Computed values

At the r2SCAN+rVV10 level, C₁₂H₁₂ErNaO₁₂ (space group C222₁) shows a volume per atom of 9.9 A^3/atom.

At the r²SCAN level, Zr₅InSb₃ (space group P6₃/mcm) shows a volume per atom of 22.0 A^3/atom.

According to r2SCAN+rVV10, C₇H₉LiO₉S (space group P-1) has a volume per atom of 9.1 A^3/atom.

At the r2SCAN+rVV10 level, SrLa₄As₅ (space group Immm) shows a volume per atom of 29.7 A^3/atom.

At the r2SCAN+rVV10 level, C₁₄H₁₆CuN₆S₂ (space group Cmc2₁) shows a volume per atom of 10.5 A^3/atom.

At the r²SCAN level, MgCo₂Al₉ (space group P6/mmm) shows a volume per atom of 16.6 A^3/atom.

At the r²SCAN level, NiPt12Cu3 (space group P4/mmm) shows a volume per atom of 14.4 A^3/atom.

At the r2SCAN+rVV10 level, K₂PaBr₂Cl₄ (space group I4/mmm) shows a volume per atom of 31.7 A^3/atom.

According to r²SCAN, RbMgAlF6 (space group Imma) has a volume per atom of 13.7 A^3/atom.

At the r2SCAN+U level, SnWF₅ (space group C2/c) shows a volume per atom of 15.1 A^3/atom.

At the r²SCAN level, ScFeB₄ (space group Pbam) shows a volume per atom of 8.6 A^3/atom.

According to r²SCAN, ordered Sr₀.₂₅Ca₀.₇₅Ga (space group P4/mmm) has a volume per atom of 25.5 A^3/atom.

According to r2SCAN+rVV10, TlGaBr₄ (space group P2₁/c) has a volume per atom of 32.6 A^3/atom.

At the r2SCAN+rVV10 level, MnAs₂S₄ (space group C2/m) shows a volume per atom of 21.2 A^3/atom.

At the r²SCAN level, Sr₈MgAg₂ (space group C2/m) shows a volume per atom of 43.1 A^3/atom.

At the r2SCAN+rVV10 level, ReHCl6 (space group P-1) shows a volume per atom of 22.4 A^3/atom.